r2SCAN predicts that CrMn2Ni in P4/mmm, tetragonal has a magnitude of C_Q(Mn) of 5.06 MHz, a highest zero-field quadrupole resonance frequency of the Mn nuclei of 1.52 MHz, an EFG V_zz (Ni) of 2.13 ×10²¹ V/m², an EFG asymmetry parameter η at the Ni site of 0.00, a magnitude of C_Q(Ni) of 8.34 MHz and a highest zero-field quadrupole resonance frequency of the Ni nuclei of 4.17 MHz. r2SCAN gives CsRbK2V2O7 in C2/m, monoclinic a magnitude of C_Q(Rb) of 21.4 MHz, a highest zero-field quadrupole resonance frequency of the Rb nuclei of 10.9 MHz, an EFG V_zz (K) of 0.97 ×10²¹ V/m², an EFG asymmetry parameter η at the K site of 0.64, a magnitude of C_Q(K) of 1.41 MHz and a highest zero-field quadrupole resonance frequency of the K nuclei of 0.754 MHz. r2SCAN gives LaGe3 in P6_3/mmc, hexagonal a magnitude of C_Q(Ge) of 32.1 MHz and a highest zero-field quadrupole resonance frequency of the Ge nuclei of 4.91 MHz. r2SCAN predicts that La8Co2N in C2/m has a magnitude of C_Q(N) of 0.371 MHz and a highest zero-field quadrupole resonance frequency of the N nuclei of 0.289 MHz. r2SCAN predicts that Ti2NbAuN in P4/mmm, tetragonal has a magnitude of C_Q(Nb) of 105 MHz, a highest zero-field quadrupole resonance frequency of the Nb nuclei of 17.5 MHz, an EFG V_zz (N) of -0.23 ×10²¹ V/m², an EFG asymmetry parameter η at the N site of 0.00, a magnitude of C_Q(N) of 0.113 MHz and a highest zero-field quadrupole resonance frequency of the N nuclei of 0.085 MHz. r2SCAN predicts that Co2NiGa in Cmcm, orthorhombic has a magnitude of C_Q(Ni) of 6.68 MHz, a highest zero-field quadrupole resonance frequency of the Ni nuclei of 3.41 MHz, an EFG V_zz (Ga) of -1.02 ×10²¹ V/m², an EFG asymmetry parameter η at the Ga site of 1, a magnitude of C_Q(Ga) of 4.21 MHz and a highest zero-field quadrupole resonance frequency of the Ga nuclei of 2.43 MHz. r2SCAN+rVV10 gives BaSrMnS3 in Pnma, orthorhombic a magnitude of C_Q(Sr) of 22.2 MHz, a highest zero-field quadrupole resonance frequency of the Sr nuclei of 3.48 MHz, an EFG V_zz (Mn) of 1.54 ×10²¹ V/m², an EFG asymmetry parameter η at the Mn site of 0.67, a magnitude of C_Q(Mn) of 12.3 MHz and a highest zero-field quadrupole resonance frequency of the Mn nuclei of 3.43 MHz. r2SCAN predicts that CaLaMg in I4mm, tetragonal has a magnitude of C_Q(La) of 32.7 MHz, a highest zero-field quadrupole resonance frequency of the La nuclei of 7.01 MHz, an EFG V_zz (Mg) of 0.06 ×10²¹ V/m², an EFG asymmetry parameter η at the Mg site of 0.00, a magnitude of C_Q(Mg) of 0.280 MHz and a highest zero-field quadrupole resonance frequency of the Mg nuclei of 0.084 MHz.